crystal  case  functional  remark  quadrupole coupling constant C_Q of ¹¹⁵In [MHz]
amorphous InGaZnO4 of low density (5.24 g/cm³)  In atom (bonded to 6 O; 3.95 Å from the defect) at interstitial H (charge -1; as H on metal; nearest metals Ga at 1.6 Å, Zn at 1.7 Å, In at 3.3 Å, Ga at 3.4 Å and In at 3.4 Å)  HSE06 on r²SCAN geometries  such values missed their lab check, which had only other elements; a learned potential made the glass; usually not the lowest form at this charge  -343